Calculated properties

free-standing (010) slab of antipolar orthorhombic (Pbca) HfO2 with 6 cation layers, indexed on a 10.0 × 5.2 × 5.0 Å cell, with 2 × (O replaced by NH) on each face per 50 Å² cell by LDA on r2SCAN+rVV10 geometries (remark: not checked against measurements; the bare film is only metastable) -> ΔE per O → NH substitution vs. the bare slab (NH3 in, H2O out, negative if favorable) 0.727 eV